Simulation summary

binary-encounter-Bethe (BEB) theory on Hartree-Fock orbitals with an ωB97M-V threshold gives gaseous Ru(PF3)3 (name: tris(trifluorophosphine)ruthenium) (remark: not checked against measurements; Hartree-Fock's electronic state may differ from DFT's; a ground state's spin is unsure) a total electron-impact ionization cross section at 70 eV of 18.5 Å², a total electron-impact ionization cross section at 100 eV of 19.7 Å², a total electron-impact ionization cross section at 200 eV of 17.8 Å², a total electron-impact ionization cross section at 500 eV of 11.6 Å² and a total electron-impact ionization cross section at 1000 eV of 7.39 Å².